DFT results

With r2SCAN+rVV10, we obtain for neutral Fe on the Bi site (Fe_Bi) in rhombohedral AlBi2FeO6 (R-3, No. 148) (calculated in a cell of 40 atoms) (remark: not the ground state) a theoretical largest spacing between adjacent energy levels near the Fermi level of 1.294 eV and a theoretical HOMO-LUMO gap of 1.294 eV. Calculations on monoclinic ordered Sn1.25Ge0.75Te (Cm, No. 8) with r2SCAN+rVV10 yield a volume of 32.7 A^3/atom. Calculations on a Ni dopant on a Pt site (Ni_Pt) (site 1 of 2) in rhombohedral AuBa6PdPt2 (R3, No. 146) (1-in-6 replacement) with r2SCAN+rVV10 yield a substitution energy E_sub of 2.34 eV. Calculations on monoclinic BrClFr5I3 (Cm, No. 8) with r²SCAN yield a heat of formation of -1.93 eV per atom.